We ran optB86b-vdW on r²SCAN geometries on Co migration by the vacancy mechanism in ZrC (Fm-3m) (on Zr's site, paired with a vacancy of Zr) (remark: not checked against measurements) and found that its solute–vacancy binding enthalpy at 0 K (positive when the pair is bound) is 2.33 eV.
When Li diffusion via vacancies in cubic RuSi (Pm-3m) (replacing silicon, with a silicon-site vacancy as its partner) is calculated with r2SCAN (remark: not checked against measurements; may not be converged with the cell's size), the solute–vacancy binding enthalpy at 0 K (positive when the pair is bound) is -0.44 eV.